formula & space group & system & method & remark & result \\
\hline
tetragonal niobium arsenide (NbAs) & I4$_1$md & unsupported (112) film with a thickness of 1.13 nm, made, asymmetric slab of 10 atomic layers, ordered Cl adlayer of 3.2 atoms/nm² on the Nb-terminated top surface, T = 300 K, transport along [1$\bar{1}$0] & RPBE on rescaled r2SCAN geometries & not checked against measurements; functionals differ widely on its moments; another spin state competes & Sharvin conductance per unit width 2.07 G₀/nm; ballistic Landauer conductance per cross-sectional area G/A 0.141 ×10¹⁵ S/m²; ballistic conductance per unit area relative to bulk 2.34; relative conductivity σ/σ$_{bulk}$ (constant-τ approximation, same τ for both) 0.784; relative contribution of the majority spin channel to the total ballistic conductance 61 %; ballistic conductance relative to the clean film along the same crystal direction 1.06 \\
trigonal Pt$_2$Al$_3$ & P$\bar{3}$m1 & unsupported (01$\bar{1}$2) film with a thickness of 1.06 nm, made, 15-atomic-layer film with current flowing along [01$\bar{1}$$\bar{1}$] at 300 K & r2SCAN & not checked against measurements & Sharvin conductance per unit width 3.14 G₀/nm; ballistic Landauer conductance per cross-sectional area G/A 0.230 ×10¹⁵ S/m²; ballistic conductance per unit area relative to bulk 0.523; relative conductivity σ/σ$_{bulk}$ (constant-τ approximation, same τ for both) 0.271 \\
Mo2N & I41/amd & free-standing 1.19 nm thick (001) film, 18 atomic layers, 300 K, current along the less conductive in-plane <100> axis & PBEsol on rescaled r2SCAN geometries & not checked against measurements & ballistic conductance per width G/W at -0.2 eV relative to the Fermi level 8.76 G₀/nm; ballistic conductance per width G/W at -0.1 eV relative to the Fermi level 8.32 G₀/nm; ballistic conductance per width G/W at +0.1 eV relative to the Fermi level 5.76 G₀/nm; ballistic conductance per width G/W at +0.2 eV relative to the Fermi level 6.84 G₀/nm \\
tetragonal zirconium trialuminide (Al$_3$Zr) & I4/mmm & unsupported (110) film with a thickness of 0.42 nm, made, D0₂₃, 3 layers, double-sided Al termination, 300 K, conduction along [1$\bar{1}$0] & PBEsol + non-self-consistent spin-orbit coupling on rescaled r2SCAN geometries & not checked against measurements; partly reconstructed from the ideal cut; very sensitive to the Fermi level & Sharvin conductance per unit width 2.57 G₀/nm; ballistic Landauer conductance per cross-sectional area G/A 0.471 ×10¹⁵ S/m²; ballistic conductance per unit area relative to bulk 1.08; relative conductivity σ/σ$_{bulk}$ (constant-τ approximation, same τ for both) 0.837 \\
orthorhombic titanium disilicide (TiSi$_2$) & Cmcm & unsupported (110) film with a thickness of 0.8 nm, made, [001] transport at 300 K, 14-atomic-layer slab with two Si-terminated surfaces, each cleaved 0.40 Å above the underlying Si layer & RPBE on rescaled r2SCAN geometries & not checked against measurements & Sharvin conductance per unit width 4.90 G₀/nm; ballistic Landauer conductance per cross-sectional area G/A 0.472 ×10¹⁵ S/m²; ballistic conductance per unit area relative to bulk 1.29; relative conductivity σ/σ$_{bulk}$ (constant-τ approximation, same τ for both) 0.787 \\
Al3Ir & P63/mmc & free-standing 1.07 nm thick (11-20) film, 5 atomic layers, 300 K, current along [0001] & PBEsol + non-self-consistent spin-orbit coupling on rescaled r2SCAN geometries & not checked against measurements & Sharvin conductance per unit width 3.45 G₀/nm; ballistic Landauer conductance per cross-sectional area G/A 0.250 ×10¹⁵ S/m²; ballistic conductance per unit area relative to bulk 0.662; relative conductivity σ/σ$_{bulk}$ (constant-τ approximation, same τ for both) 0.487 \\
tetragonal titanium aluminide (TiAl) & P4/mmm & unsupported (111) film with a thickness of 2.31 nm, made, 10-atomic-layer film at 300 K, current flow parallel to [11$\bar{2}$], indexed in the four-atom cell setting & PBEsol on rescaled r2SCAN geometries & not checked against measurements; a lower magnetic state may have been missed; functionals differ widely on its moments & Sharvin conductance per unit width 14.4 G₀/nm; ballistic Landauer conductance per cross-sectional area G/A 0.484 ×10¹⁵ S/m²; ballistic conductance per unit area relative to bulk 0.576; relative conductivity σ/σ$_{bulk}$ (constant-τ approximation, same τ for both) 0.343; relative contribution of the majority spin channel to the total ballistic conductance 54 % \\
hexagonal tantalum disilicide (TaSi$_2$) & P6$_2$22 & unsupported (0001) film with a thickness of 0.87 nm, made, 4-atomic-layer film with current flowing along [10$\bar{1}$0] at 300 K & RPBE on rescaled r2SCAN geometries & not checked against measurements & Sharvin conductance per unit width 6.37 G₀/nm; ballistic Landauer conductance per cross-sectional area G/A 0.559 ×10¹⁵ S/m²; ballistic conductance per unit area relative to bulk 1.58; relative conductivity σ/σ$_{bulk}$ (constant-τ approximation, same τ for both) 1.27 \\
Ti & P63/mmc & free-standing 0.51 nm thick (10-10) film, 4 atomic layers, both faces Ti-terminated and cut 0.85 Å above the next layer, 300 K, current along [1-210] & RPBE on rescaled r2SCAN geometries & not checked against measurements; a lower magnetic state may have been missed; functionals differ widely on its moments & ballistic conductance per width G/W at -0.2 eV relative to the Fermi level 6.57 G₀/nm; ballistic conductance per width G/W at -0.1 eV relative to the Fermi level 6.79 G₀/nm; ballistic conductance per width G/W at +0.1 eV relative to the Fermi level 6.66 G₀/nm; ballistic conductance per width G/W at +0.2 eV relative to the Fermi level 6.55 G₀/nm \\
Al2Sc & Fd-3m & free-standing 1.16 nm thick (110) film, 9 atomic layers, both faces Al-terminated, 300 K, current along [001] & PBEsol on rescaled r2SCAN geometries & not checked against measurements & ballistic conductance per width G/W at -0.2 eV relative to the Fermi level 8.43 G₀/nm; ballistic conductance per width G/W at -0.1 eV relative to the Fermi level 7.52 G₀/nm; ballistic conductance per width G/W at +0.1 eV relative to the Fermi level 4.72 G₀/nm; ballistic conductance per width G/W at +0.2 eV relative to the Fermi level 6.12 G₀/nm \\
Ru2Al3 & I4/mmm & free-standing 0.66 nm thick (101) film, 11 atomic layers, both faces Al-terminated and cut 0.58 Å above the next Al layer, 300 K, current along [1-1-1] & PBEsol + non-self-consistent spin-orbit coupling on rescaled r2SCAN geometries & not checked against measurements & ballistic conductance per width G/W at -0.2 eV relative to the Fermi level 3.71 G₀/nm; ballistic conductance per width G/W at -0.1 eV relative to the Fermi level 3.48 G₀/nm; ballistic conductance per width G/W at +0.1 eV relative to the Fermi level 2.98 G₀/nm; ballistic conductance per width G/W at +0.2 eV relative to the Fermi level 2.66 G₀/nm \\
cubic ScAl & Pm$\bar{3}$m & unsupported (110) film with a thickness of 4.06 nm, made, 17-atomic-layer film with current flowing along [1$\bar{1}$0] at 300 K & r2SCAN & not checked against measurements & Sharvin conductance per unit width 18.8 G₀/nm; ballistic Landauer conductance per cross-sectional area G/A 0.360 ×10¹⁵ S/m²; ballistic conductance per unit area relative to bulk 0.931; relative conductivity σ/σ$_{bulk}$ (constant-τ approximation, same τ for both) 0.792 \\